Relaxed structures from a DFT study of Fe on Ga's site next to interstitial H in GaN (P63mc)

They can include metastable forms and reference structures, such as a clean host or a free molecule. Learned potentials proposed many of the starting structures, and made any amorphous part.

A periodic cell (FeGa149HN150, net moment 4 μB), relaxed in DD-r2SCAN (18.4% exact exchange):
301
Lattice="15.8551 0 0 -7.9275 13.7309 0 0 0 15.4707" pbc="T T T"
Ga 3.253 1.84 0.002
Ga 6.363 1.832 -0.001
Ga 9.498 1.834 0.002
Ga 12.62 1.832 0.002
Ga -1.619 4.631 0.002
Ga 1.583 4.582 0.004
Ga 7.922 4.581 -0.001
Ga 11.082 4.586 0
Ga -3.181 7.334 0.002
Ga 0.002 7.325 -0.001
Ga 3.172 7.327 0
Ga 6.34 7.324 -0.001
Ga 9.506 7.325 -0.001
Ga -4.747 10.051 -0.001
Ga 1.587 10.068 -0.001
Ga 4.754 10.066 0
Ga -6.31 12.74 0.002
Ga 3.17 12.812 -0.001
Ga 6.336 12.814 0.004
Fe -0.519 2.13 0.204
N 3.17 1.832 1.938
N 6.34 1.832 1.944
N 9.504 1.833 1.947
N 4.752 4.577 1.943
N 7.923 4.579 1.944
N 11.092 4.581 1.946
N -3.178 7.329 1.947
N -0.003 7.325 1.945
N 3.17 7.325 1.946
N 6.339 7.324 1.944
N 9.508 7.325 1.944
N -4.759 10.07 1.944
N -1.587 10.07 1.943
N 1.585 10.07 1.945
N 4.754 10.068 1.946
N 7.925 10.072 1.943
N -6.343 12.816 1.938
N -3.172 12.816 1.94
N -0.001 12.816 1.943
N 3.168 12.816 1.945
N 12.666 1.83 1.955
N -1.594 4.593 1.955
N 1.581 4.58 1.952
N 6.337 12.817 1.952
N -0.023 1.844 2.053
Ga 1.575 0.921 2.57
Ga 4.756 0.914 2.579
Ga 7.923 0.915 2.58
Ga 11.085 0.914 2.586
Ga 14.245 0.905 2.621
Ga -0.004 3.688 2.621
Ga 3.166 3.664 2.579
Ga 6.339 3.663 2.577
Ga 9.508 3.664 2.579
Ga 12.678 3.665 2.582
Ga -1.592 6.42 2.586
Ga 1.585 6.413 2.58
Ga 4.754 6.409 2.578
Ga 7.924 6.409 2.578
Ga 11.094 6.411 2.579
Ga -3.173 9.158 2.58
Ga -0.001 9.156 2.578
Ga 3.169 9.155 2.58
Ga 6.34 9.155 2.578
Ga 9.51 9.156 2.577
Ga -4.756 11.901 2.579
Ga -1.586 11.9 2.576
Ga 1.583 11.9 2.578
Ga 4.752 11.898 2.58
Ga 7.923 11.903 2.579
N 1.587 0.914 4.522
N 4.755 0.916 4.521
N 7.924 0.915 4.524
N 11.091 0.915 4.53
N 3.168 3.662 4.524
N 6.34 3.663 4.521
N 9.51 3.663 4.524
N 12.681 3.663 4.528
N -1.589 6.414 4.53
N 1.584 6.411 4.525
N 4.755 6.409 4.522
N 7.925 6.409 4.522
N 11.096 6.41 4.524
N -3.173 9.156 4.524
N -0.001 9.155 4.523
N 3.169 9.155 4.524
N 6.34 9.155 4.522
N 9.511 9.155 4.521
N -4.758 11.901 4.521
N -1.586 11.9 4.52
N 1.583 11.9 4.523
N 4.753 11.899 4.525
N 7.925 11.902 4.524
N 14.254 0.911 4.555
N -0.004 3.677 4.555
Ga -0.002 1.832 5.153
Ga 3.168 1.83 5.156
Ga 6.34 1.832 5.155
Ga 9.508 1.832 5.159
Ga 12.673 1.834 5.17
Ga -1.594 4.585 5.17
Ga 1.588 4.584 5.167
Ga 4.755 4.578 5.155
Ga 7.925 4.578 5.156
Ga 11.094 4.579 5.158
Ga -3.175 7.327 5.159
Ga -0.001 7.326 5.16
Ga 3.17 7.325 5.157
Ga 6.34 7.324 5.156
Ga 9.51 7.324 5.156
Ga -4.759 10.07 5.155
Ga -1.586 10.07 5.156
Ga 1.584 10.07 5.157
Ga 4.754 10.069 5.157
Ga 7.926 10.07 5.155
Ga -6.343 12.818 5.156
Ga -3.171 12.815 5.153
Ga -0.001 12.815 5.156
Ga 3.168 12.815 5.16
Ga 6.337 12.81 5.167
N 0 1.831 7.102
N 3.172 1.831 7.101
N 6.343 1.832 7.098
N 9.511 1.832 7.103
N 12.68 1.833 7.111
N -1.589 4.579 7.111
N 1.586 4.58 7.108
N 4.757 4.578 7.098
N 7.926 4.578 7.1
N 11.096 4.578 7.102
N -3.173 7.324 7.103
N 0 7.324 7.103
N 3.171 7.324 7.102
N 6.341 7.324 7.1
N 9.511 7.323 7.1
N -4.757 10.068 7.098
N -1.585 10.069 7.1
N 1.585 10.069 7.102
N 4.756 10.069 7.102
N 7.926 10.068 7.098
N -6.342 12.814 7.101
N -3.169 12.814 7.096
N 0 12.815 7.1
N 3.17 12.815 7.103
N 6.34 12.813 7.108
Ga 1.585 0.916 7.733
Ga 4.759 0.914 7.727
Ga 7.927 0.915 7.733
Ga 11.096 0.915 7.738
Ga 14.269 0.916 7.736
Ga -0.001 3.661 7.736
Ga 3.173 3.664 7.731
Ga 6.341 3.662 7.733
Ga 9.511 3.663 7.735
Ga 12.68 3.664 7.74
Ga -1.587 6.41 7.738
Ga 1.585 6.41 7.738
Ga 4.756 6.408 7.734
Ga 7.926 6.408 7.734
Ga 11.096 6.409 7.735
Ga -3.171 9.154 7.733
Ga 0 9.154 7.736
Ga 3.171 9.154 7.736
Ga 6.341 9.154 7.734
Ga 9.512 9.154 7.733
Ga -4.754 11.898 7.727
Ga -1.584 11.899 7.733
Ga 1.585 11.899 7.736
Ga 4.754 11.899 7.738
Ga 7.926 11.897 7.731
N 1.59 0.913 9.68
N 4.765 0.911 9.67
N 7.93 0.914 9.677
N 11.098 0.914 9.681
N 14.271 0.916 9.682
N 0 3.66 9.682
N 3.174 3.665 9.673
N 6.343 3.662 9.677
N 9.512 3.662 9.679
N 12.681 3.663 9.681
N -1.585 6.409 9.681
N 1.586 6.408 9.681
N 4.757 6.408 9.679
N 7.927 6.408 9.678
N 11.097 6.408 9.679
N -3.168 9.152 9.677
N 0.002 9.153 9.68
N 3.172 9.153 9.68
N 6.342 9.153 9.679
N 9.513 9.153 9.677
N -4.749 11.894 9.67
N -1.582 11.898 9.677
N 1.587 11.899 9.68
N 4.756 11.899 9.681
N 7.926 11.895 9.673
Ga 0.002 1.829 10.315
Ga 3.185 1.834 10.291
Ga 6.347 1.831 10.308
Ga 9.514 1.831 10.312
Ga 12.683 1.832 10.311
Ga -1.587 4.577 10.311
Ga 1.588 4.577 10.31
Ga 4.758 4.578 10.312
Ga 7.927 4.577 10.312
Ga 11.096 4.578 10.313
Ga -3.171 7.322 10.312
Ga 0.001 7.322 10.315
Ga 3.171 7.323 10.314
Ga 6.342 7.323 10.312
Ga 9.512 7.323 10.312
Ga -4.754 10.065 10.308
Ga -1.584 10.067 10.312
Ga 1.587 10.068 10.314
Ga 4.757 10.069 10.314
Ga 7.927 10.067 10.312
Ga -6.338 12.802 10.291
Ga -3.167 12.813 10.307
Ga 0.002 12.814 10.312
Ga 3.172 12.815 10.315
Ga 6.343 12.813 10.31
N 3.199 1.835 12.229
N -6.333 12.789 12.229
N 0.015 1.822 12.271
N 6.352 1.832 12.251
N 9.515 1.833 12.255
N 12.683 1.834 12.252
N -1.589 4.576 12.252
N 1.592 4.576 12.252
N 4.759 4.578 12.257
N 7.927 4.578 12.256
N 11.094 4.579 12.257
N -3.172 7.32 12.255
N 0.002 7.32 12.26
N 3.172 7.323 12.258
N 6.341 7.323 12.257
N 9.511 7.323 12.256
N -4.753 10.059 12.251
N -1.583 10.066 12.256
N 1.587 10.068 12.258
N 4.757 10.069 12.258
N 7.928 10.066 12.257
N -3.165 12.812 12.253
N 0.004 12.814 12.256
N 3.174 12.815 12.26
N 6.346 12.81 12.252
Ga 1.624 0.893 12.808
Ga 4.773 0.913 12.882
Ga 7.933 0.914 12.888
Ga 11.099 0.916 12.888
Ga 14.266 0.91 12.89
Ga 0.003 3.667 12.89
Ga 3.173 3.659 12.884
Ga 6.344 3.661 12.889
Ga 9.511 3.662 12.891
Ga 12.68 3.664 12.889
Ga -1.586 6.407 12.888
Ga 1.588 6.405 12.895
Ga 4.757 6.408 12.89
Ga 7.926 6.408 12.89
Ga 11.097 6.409 12.891
Ga -3.167 9.149 12.888
Ga 0.003 9.151 12.892
Ga 3.172 9.153 12.892
Ga 6.342 9.153 12.89
Ga 9.514 9.152 12.889
Ga -4.746 11.887 12.882
Ga -1.58 11.896 12.889
Ga 1.589 11.899 12.892
Ga 4.76 11.899 12.895
Ga 7.93 11.899 12.884
N 1.827 0.776 14.732
N 4.802 0.907 14.828
N 7.931 0.911 14.833
N 11.062 0.911 14.833
N 14.166 0.872 14.807
N 3.17 3.658 14.833
N 6.34 3.662 14.835
N 9.503 3.664 14.836
N 12.663 3.674 14.835
N -0.014 3.772 14.807
N -1.6 6.441 14.833
N 1.593 6.417 14.839
N 4.756 6.409 14.836
N 7.924 6.41 14.835
N 11.091 6.415 14.836
N -3.166 9.153 14.833
N 0.003 9.154 14.836
N 3.171 9.153 14.836
N 6.341 9.153 14.836
N 9.512 9.155 14.835
N -4.727 11.865 14.828
N -1.576 11.894 14.833
N 1.587 11.897 14.836
N 4.752 11.888 14.839
N 7.93 11.902 14.833
H 0.993 1.257 15.052
Ga 4.757 4.581 15.468
Ga -1.581 10.066 15.468
Ga 7.923 10.067 15.468
Ga -3.157 12.807 15.465
Ga 0.005 12.813 15.468

A periodic cell (FeGa149HN150, charge +1, net moment 5 μB), relaxed in r2SCAN:
301
Lattice="15.919 0 0 -7.9595 13.7863 0 0 0 15.5531" pbc="T T T"
Ga 3.196 1.844 0.006
Ga 6.372 1.84 0.004
Ga 9.545 1.84 0.004
Ga 12.722 1.844 0.006
Ga -1.604 4.604 0.006
Ga 1.602 4.604 0.006
Ga 4.779 4.598 0.003
Ga 7.959 4.597 0.002
Ga 11.138 4.598 0.003
Ga -3.189 7.357 0.004
Ga -0.001 7.355 0.003
Ga 3.187 7.357 0.004
Ga 6.368 7.352 0.002
Ga 9.549 7.352 0.002
Ga -4.775 10.104 0.004
Ga -1.592 10.11 0.002
Ga 1.591 10.11 0.002
Ga 4.774 10.104 0.004
Ga 7.959 10.105 0.003
Ga -6.366 12.854 0.006
Ga -3.182 12.866 0.003
Ga -0.001 12.867 0.002
Ga 3.181 12.866 0.003
Ga 6.365 12.854 0.006
H -0.001 1.838 1.148
N 3.181 1.836 1.956
N 6.368 1.84 1.955
N 9.55 1.84 1.955
N 12.736 1.836 1.956
N -1.59 4.595 1.956
N 1.589 4.595 1.956
N 4.772 4.594 1.955
N 7.959 4.596 1.954
N 11.146 4.594 1.955
N -3.186 7.353 1.955
N -0.001 7.352 1.955
N 3.185 7.353 1.955
N 6.367 7.353 1.954
N 9.55 7.353 1.954
N -4.777 10.109 1.955
N -1.593 10.11 1.954
N 1.592 10.11 1.954
N 4.776 10.109 1.955
N 7.959 10.114 1.955
N -6.368 12.87 1.956
N -3.185 12.868 1.955
N -0.001 12.868 1.954
N 3.184 12.868 1.955
N 6.366 12.87 1.956
N -0.001 1.838 2.163
Ga 1.637 0.893 2.644
Ga 4.783 0.918 2.596
Ga 7.959 0.918 2.595
Ga 11.135 0.918 2.596
Ga 14.281 0.893 2.644
Ga -0.001 3.729 2.644
Ga 3.184 3.677 2.602
Ga 6.368 3.678 2.594
Ga 9.55 3.678 2.594
Ga 12.734 3.677 2.602
Ga -1.596 6.441 2.596
Ga 1.594 6.441 2.596
Ga 4.777 6.434 2.594
Ga 7.959 6.434 2.594
Ga 11.141 6.434 2.594
Ga -3.184 9.192 2.595
Ga -0.001 9.193 2.593
Ga 3.182 9.192 2.595
Ga 6.367 9.189 2.594
Ga 9.55 9.189 2.594
Ga -4.771 11.942 2.596
Ga -1.591 11.947 2.593
Ga 1.59 11.947 2.593
Ga 4.77 11.942 2.596
Ga 7.959 11.947 2.602
N 4.774 0.92 4.549
N 7.959 0.919 4.546
N 11.143 0.92 4.549
N 6.367 3.677 4.546
N 9.551 3.677 4.546
N -1.593 6.433 4.549
N 1.592 6.433 4.549
N 4.775 6.434 4.546
N 7.959 6.434 4.546
N 11.142 6.434 4.546
N -3.184 9.191 4.546
N -0.001 9.191 4.545
N 3.183 9.191 4.546
N 6.367 9.191 4.546
N 9.551 9.191 4.546
N -4.778 11.948 4.549
N -1.592 11.948 4.545
N 1.591 11.948 4.545
N 4.776 11.948 4.549
N 1.598 0.915 4.58
N 14.32 0.915 4.58
N -0.001 3.684 4.58
N 3.181 3.675 4.554
N 12.737 3.675 4.554
N 7.959 11.951 4.554
Ga -0.001 1.838 5.205
Ga 3.191 1.84 5.204
Ga 6.369 1.839 5.185
Ga 9.548 1.839 5.185
Ga 12.727 1.84 5.204
Ga -1.598 4.602 5.204
Ga 1.596 4.602 5.204
Ga 4.778 4.597 5.185
Ga 7.959 4.597 5.185
Ga 11.139 4.597 5.185
Ga -3.187 7.354 5.185
Ga -0.001 7.355 5.185
Ga 3.185 7.354 5.185
Ga 6.368 7.352 5.185
Ga 9.55 7.352 5.185
Ga -4.776 10.107 5.185
Ga -1.592 10.11 5.185
Ga 1.591 10.11 5.185
Ga 4.775 10.107 5.185
Ga 7.959 10.106 5.185
Ga -6.366 12.86 5.204
Ga -3.182 12.866 5.185
Ga -0.001 12.867 5.185
Ga 3.181 12.866 5.185
Ga 6.364 12.86 5.204
N 6.368 1.839 7.137
N 9.55 1.839 7.137
N 4.777 4.597 7.137
N 7.959 4.596 7.138
N 11.14 4.597 7.137
N -3.186 7.353 7.137
N -0.001 7.355 7.137
N 3.184 7.353 7.137
N 6.367 7.353 7.138
N 9.55 7.353 7.138
N -4.777 10.109 7.137
N -1.592 10.11 7.138
N 1.591 10.11 7.138
N 4.775 10.109 7.137
N 7.959 10.107 7.137
N -3.183 12.866 7.137
N -0.001 12.867 7.138
N 3.181 12.866 7.137
N -0.001 1.838 7.16
N 3.184 1.838 7.156
N 12.734 1.838 7.156
N -1.592 4.596 7.156
N 1.591 4.596 7.156
N -6.367 12.867 7.156
N 6.366 12.867 7.156
Ga 1.592 0.919 7.789
Ga 4.783 0.916 7.776
Ga 7.959 0.918 7.775
Ga 11.135 0.916 7.776
Ga 14.326 0.919 7.789
Ga -0.001 3.677 7.789
Ga 3.191 3.681 7.777
Ga 6.369 3.677 7.776
Ga 9.549 3.677 7.776
Ga 12.727 3.681 7.777
Ga -1.593 6.442 7.776
Ga 1.592 6.442 7.776
Ga 4.777 6.435 7.776
Ga 7.959 6.434 7.776
Ga 11.141 6.435 7.776
Ga -3.184 9.191 7.775
Ga -0.001 9.193 7.776
Ga 3.182 9.191 7.775
Ga 6.366 9.189 7.776
Ga 9.551 9.189 7.776
Ga -4.769 11.943 7.776
Ga -1.591 11.947 7.776
Ga 1.589 11.947 7.776
Ga 4.768 11.943 7.776
Ga 7.959 11.94 7.777
N 4.782 0.915 9.728
N 7.959 0.918 9.728
N 11.136 0.915 9.728
N 3.19 3.681 9.728
N 6.368 3.676 9.73
N 9.549 3.676 9.73
N 12.727 3.681 9.728
N -1.593 6.442 9.728
N 1.591 6.442 9.728
N 4.775 6.435 9.73
N 7.959 6.434 9.73
N 11.142 6.435 9.73
N -3.183 9.192 9.728
N -0.001 9.192 9.73
N 3.182 9.192 9.728
N 6.366 9.19 9.73
N 9.552 9.19 9.73
N -4.769 11.944 9.728
N -1.591 11.948 9.73
N 1.59 11.948 9.73
N 4.768 11.944 9.728
N 7.959 11.94 9.728
N 1.588 0.921 9.762
N 14.329 0.921 9.762
N -0.001 3.673 9.762
Ga -0.001 1.838 10.379
Ga 3.204 1.846 10.35
Ga 6.372 1.839 10.367
Ga 9.545 1.839 10.367
Ga 12.714 1.846 10.35
Ga -1.609 4.61 10.35
Ga 1.608 4.61 10.35
Ga 4.783 4.6 10.369
Ga 7.959 4.597 10.368
Ga 11.134 4.6 10.369
Ga -3.188 7.357 10.367
Ga -0.001 7.358 10.369
Ga 3.187 7.357 10.367
Ga 6.368 7.352 10.368
Ga 9.55 7.352 10.368
Ga -4.775 10.105 10.367
Ga -1.592 10.11 10.368
Ga 1.591 10.11 10.368
Ga 4.773 10.105 10.367
Ga 7.959 10.101 10.369
Ga -6.364 12.846 10.35
Ga 6.363 12.846 10.35
Ga -3.18 12.865 10.369
Ga -0.001 12.867 10.368
Ga 3.178 12.865 10.369
N 3.216 1.85 12.303
N 6.374 1.841 12.321
N 9.544 1.841 12.321
N 12.702 1.85 12.303
N -1.619 4.618 12.303
N 1.618 4.618 12.303
N 4.779 4.598 12.323
N 7.959 4.597 12.322
N 11.138 4.598 12.323
N -3.191 7.357 12.321
N -0.001 7.353 12.324
N 3.189 7.357 12.321
N 6.368 7.352 12.322
N 9.549 7.352 12.322
N -4.776 10.103 12.321
N -1.593 10.11 12.322
N 1.592 10.11 12.322
N 4.774 10.103 12.321
N 7.959 10.105 12.323
N -6.362 12.833 12.303
N 6.361 12.833 12.303
N -3.184 12.867 12.324
N -0.001 12.868 12.322
N 3.183 12.867 12.324
N -0.001 1.838 12.45
Ga 1.697 0.858 12.888
Ga 14.221 0.858 12.888
Ga -0.001 3.799 12.888
Ga 4.8 0.916 12.965
Ga 7.959 0.918 12.962
Ga 11.118 0.916 12.965
Ga 3.195 3.684 12.962
Ga 6.371 3.679 12.963
Ga 9.546 3.679 12.963
Ga 12.722 3.684 12.962
Ga 4.779 6.437 12.963
Ga 7.959 6.434 12.962
Ga 11.139 6.437 12.963
Ga -1.603 6.457 12.965
Ga 1.601 6.457 12.965
Ga -3.184 9.192 12.962
Ga -0.001 9.195 12.962
Ga 3.182 9.192 12.962
Ga 6.366 9.186 12.963
Ga 9.551 9.186 12.963
Ga -4.762 11.928 12.965
Ga -1.589 11.946 12.962
Ga 1.588 11.946 12.962
Ga 4.76 11.928 12.965
Ga 7.959 11.934 12.962
Fe -0.001 1.838 14.676
N 1.646 0.888 14.871
N 4.781 0.92 14.916
N 7.959 0.919 14.915
N 11.136 0.92 14.916
N 14.272 0.888 14.871
N -0.001 3.74 14.871
N 3.181 3.675 14.914
N 6.367 3.677 14.916
N 9.551 3.677 14.916
N 12.737 3.675 14.914
N -1.597 6.439 14.916
N 1.595 6.439 14.916
N 4.775 6.434 14.916
N 7.959 6.434 14.914
N 11.142 6.434 14.916
N -3.184 9.191 14.915
N -0.001 9.191 14.915
N 3.183 9.191 14.915
N 6.367 9.191 14.916
N 9.551 9.191 14.916
N -4.774 11.942 14.916
N -1.592 11.948 14.915
N 1.591 11.948 14.915
N 4.773 11.942 14.916
N 7.959 11.951 14.914

A periodic cell (FeGa149HN150, net moment 4 μB), relaxed in r2SCAN:
301
Lattice="15.919 0 0 -7.9595 13.7863 0 0 0 15.5531" pbc="T T T"
Ga 3.263 1.846 0.002
Ga 6.388 1.839 0
Ga 9.539 1.841 0.003
Ga 12.679 1.846 0.007
Ga -1.627 4.64 0.007
Ga 1.59 4.598 0.006
Ga 7.953 4.6 0
Ga 11.124 4.606 0.001
Ga -3.194 7.361 0.003
Ga 0.001 7.353 0
Ga 3.184 7.356 0.001
Ga 6.365 7.354 0
Ga 9.544 7.356 0
Ga -4.766 10.091 0
Ga -1.588 10.106 -0.001
Ga 1.593 10.109 0
Ga 4.773 10.107 0.001
Ga -6.336 12.794 0.002
Ga 0.005 12.865 -0.001
Ga 3.184 12.865 0
Ga 6.364 12.867 0.006
Fe -0.526 2.141 0.206
N 3.182 1.839 1.946
N -6.37 12.868 1.946
N -3.185 12.868 1.949
N 6.365 1.84 1.953
N 9.541 1.841 1.956
N 12.713 1.838 1.967
N -1.603 4.613 1.967
N 1.586 4.599 1.96
N 4.77 4.596 1.952
N 7.954 4.598 1.953
N 11.135 4.6 1.955
N -3.192 7.359 1.956
N -0.003 7.355 1.955
N 3.182 7.355 1.955
N 6.364 7.354 1.953
N 9.546 7.355 1.953
N -4.779 10.111 1.953
N -1.594 10.11 1.953
N 1.59 10.11 1.954
N 4.773 10.11 1.955
N 7.956 10.113 1.952
N -0.002 12.868 1.953
N 3.179 12.868 1.955
N 6.362 12.869 1.96
N -0.026 1.852 2.05
Ga 1.58 0.925 2.58
Ga 4.774 0.918 2.593
Ga 7.954 0.919 2.595
Ga 11.127 0.918 2.602
Ga 14.3 0.91 2.632
Ga -0.006 3.703 2.632
Ga 3.178 3.678 2.593
Ga 6.363 3.678 2.592
Ga 9.545 3.679 2.594
Ga 12.727 3.681 2.598
Ga -1.599 6.448 2.602
Ga 1.59 6.438 2.594
Ga 4.773 6.435 2.592
Ga 7.955 6.436 2.593
Ga 11.137 6.437 2.594
Ga -3.187 9.195 2.595
Ga -0.001 9.193 2.593
Ga 3.181 9.192 2.594
Ga 6.364 9.192 2.592
Ga 9.547 9.193 2.592
Ga -4.776 11.949 2.593
Ga -1.593 11.948 2.59
Ga 1.589 11.948 2.593
Ga 4.77 11.947 2.594
Ga 7.954 11.951 2.593
N 1.591 0.919 4.542
N 4.773 0.92 4.544
N 7.955 0.919 4.547
N 3.179 3.677 4.546
N 6.364 3.678 4.544
N 9.547 3.678 4.547
N 1.59 6.437 4.548
N 4.773 6.435 4.545
N 7.956 6.435 4.546
N 11.139 6.436 4.547
N -3.186 9.194 4.547
N -0.002 9.192 4.546
N 3.181 9.192 4.547
N 6.365 9.192 4.545
N 9.548 9.192 4.544
N -4.778 11.949 4.544
N -1.594 11.948 4.543
N 1.589 11.948 4.546
N 4.771 11.947 4.548
N 7.956 11.95 4.546
N 11.135 0.919 4.554
N 14.311 0.916 4.575
N -0.006 3.691 4.575
N 12.73 3.679 4.552
N -1.596 6.44 4.554
Ga -0.003 1.84 5.181
Ga 3.179 1.838 5.183
Ga 6.365 1.84 5.183
Ga 9.545 1.84 5.188
Ga 12.723 1.842 5.197
Ga -1.602 4.603 5.197
Ga 1.592 4.602 5.194
Ga 4.773 4.596 5.183
Ga 7.956 4.597 5.184
Ga 11.138 4.598 5.187
Ga -3.189 7.357 5.188
Ga -0.002 7.356 5.188
Ga 3.182 7.355 5.186
Ga 6.365 7.354 5.184
Ga 9.547 7.354 5.184
Ga -4.779 10.111 5.183
Ga -1.593 10.111 5.185
Ga 1.59 10.111 5.186
Ga 4.773 10.11 5.186
Ga 7.957 10.111 5.183
Ga -6.37 12.87 5.183
Ga -3.185 12.867 5.181
Ga -0.002 12.867 5.185
Ga 3.18 12.866 5.188
Ga 6.362 12.862 5.194
N -0.001 1.838 7.138
N 3.183 1.838 7.136
N 6.368 1.839 7.135
N 9.549 1.839 7.14
N 12.731 1.84 7.147
N -1.596 4.598 7.147
N 1.591 4.598 7.144
N 4.775 4.597 7.135
N 7.957 4.597 7.137
N 11.139 4.597 7.139
N -3.186 7.353 7.14
N -0.001 7.353 7.141
N 3.183 7.353 7.139
N 6.366 7.353 7.137
N 9.549 7.353 7.137
N -4.777 10.108 7.135
N -1.592 10.11 7.137
N 1.591 10.11 7.139
N 4.774 10.11 7.139
N 7.958 10.109 7.135
N -6.369 12.867 7.136
N -3.183 12.866 7.132
N 0 12.867 7.137
N 3.182 12.867 7.141
N 6.365 12.865 7.144
Ga 1.59 0.919 7.774
Ga 4.777 0.918 7.769
Ga 7.958 0.919 7.776
Ga 11.14 0.918 7.78
Ga 14.326 0.92 7.777
Ga -0.002 3.676 7.777
Ga 3.184 3.678 7.773
Ga 6.366 3.677 7.775
Ga 9.548 3.677 7.777
Ga 12.73 3.679 7.781
Ga -1.594 6.436 7.78
Ga 1.591 6.436 7.78
Ga 4.774 6.434 7.776
Ga 7.957 6.434 7.776
Ga 11.14 6.435 7.777
Ga -3.185 9.191 7.776
Ga -0.001 9.191 7.778
Ga 3.183 9.191 7.778
Ga 6.366 9.191 7.776
Ga 9.549 9.191 7.775
Ga -4.774 11.947 7.769
Ga -1.592 11.947 7.775
Ga 1.591 11.948 7.778
Ga 4.773 11.947 7.78
Ga 7.958 11.946 7.773
N 1.596 0.916 9.729
N 4.784 0.915 9.72
N 7.962 0.918 9.728
N 11.143 0.918 9.732
N 14.328 0.919 9.732
N 0 3.674 9.732
N 3.186 3.68 9.723
N 6.367 3.677 9.727
N 9.549 3.677 9.729
N 12.732 3.678 9.731
N -1.592 6.434 9.732
N 1.592 6.434 9.732
N 4.775 6.434 9.729
N 7.958 6.434 9.729
N 11.142 6.434 9.729
N -3.182 9.189 9.728
N 0.001 9.189 9.731
N 3.184 9.19 9.731
N 6.367 9.19 9.729
N 9.551 9.19 9.727
N -4.768 11.942 9.72
N -1.589 11.946 9.728
N 1.593 11.947 9.731
N 4.775 11.947 9.732
N 7.957 11.943 9.723
Ga 3.197 1.841 10.347
Ga -6.364 12.854 10.347
Ga 0.002 1.836 10.37
Ga 6.372 1.838 10.364
Ga 9.552 1.839 10.368
Ga 12.734 1.839 10.368
Ga -1.594 4.595 10.368
Ga 1.593 4.595 10.366
Ga 4.777 4.596 10.367
Ga 7.958 4.596 10.368
Ga 11.14 4.597 10.369
Ga -3.185 7.351 10.368
Ga 0 7.352 10.371
Ga 3.183 7.352 10.37
Ga 6.366 7.353 10.368
Ga 9.55 7.353 10.368
Ga -4.774 10.105 10.364
Ga -1.591 10.108 10.368
Ga 1.592 10.109 10.37
Ga 4.775 10.11 10.37
Ga 7.959 10.108 10.367
Ga -3.181 12.865 10.363
Ga 0.002 12.866 10.368
Ga 3.184 12.867 10.371
Ga 6.368 12.865 10.366
N 0.016 1.829 12.332
N 3.211 1.842 12.294
N 6.377 1.839 12.316
N 9.554 1.84 12.32
N 12.735 1.842 12.318
N -1.595 4.593 12.318
N 1.597 4.593 12.317
N 4.777 4.596 12.321
N 7.958 4.597 12.321
N 11.138 4.598 12.32
N -3.185 7.349 12.32
N 0.001 7.349 12.324
N 3.184 7.352 12.323
N 6.366 7.353 12.321
N 9.549 7.352 12.321
N -4.772 10.1 12.316
N -1.59 10.106 12.321
N 1.593 10.109 12.323
N 4.776 10.11 12.323
N 7.959 10.107 12.321
N -6.358 12.841 12.294
N -3.178 12.863 12.317
N 0.004 12.866 12.321
N 3.187 12.867 12.324
N 6.371 12.863 12.317
Ga 1.63 0.897 12.88
Ga 4.792 0.916 12.952
Ga 7.965 0.918 12.958
Ga 11.145 0.92 12.96
Ga 14.326 0.915 12.959
Ga 0.002 3.678 12.959
Ga 3.186 3.674 12.953
Ga 6.368 3.676 12.959
Ga 9.549 3.677 12.96
Ga 12.73 3.679 12.958
Ga -1.593 6.431 12.96
Ga 1.593 6.43 12.965
Ga 4.775 6.434 12.96
Ga 7.958 6.434 12.959
Ga 11.141 6.435 12.96
Ga -3.181 9.186 12.958
Ga 0.002 9.188 12.962
Ga 3.185 9.19 12.962
Ga 6.367 9.19 12.96
Ga 9.552 9.189 12.959
Ga -4.766 11.935 12.952
Ga -1.586 11.944 12.959
Ga 1.595 11.947 12.962
Ga 4.779 11.948 12.965
Ga 7.962 11.947 12.953
N 1.831 0.78 14.811
N 4.821 0.91 14.906
N 7.965 0.915 14.911
N 11.113 0.917 14.913
N 14.236 0.88 14.888
N 3.183 3.673 14.911
N 6.365 3.677 14.913
N 9.54 3.679 14.914
N 12.709 3.691 14.911
N -0.012 3.773 14.888
N 1.598 6.44 14.918
N 4.775 6.435 14.914
N 7.955 6.436 14.913
N 11.135 6.442 14.914
N -1.606 6.46 14.913
N -3.178 9.188 14.911
N 0.003 9.19 14.915
N 3.184 9.19 14.915
N 6.366 9.19 14.914
N 9.549 9.192 14.913
N -4.746 11.912 14.906
N -1.582 11.942 14.912
N 1.594 11.945 14.915
N 4.773 11.938 14.918
N 7.962 11.95 14.911
H 0.987 1.268 15.138
Ga -3.171 12.859 15.548
Ga 4.775 4.599 15.551
Ga 7.955 10.108 15.551
